Computed values

At the r2SCAN level, L12 TaCo₃ (Pm3̄m) shows a density of states N(E) averaged over approximately EF ± 0.4 eV of 0.801 states/eV per atom.
According to r2SCAN, the neutral V_Ru defect (next to 6 Ru and 8 Ti) in Ti₅Ru₈Al₃ (P2/m) (32-atom cell, from the pure elements) has a defect formation enthalpy ΔHf of 3.12 eV.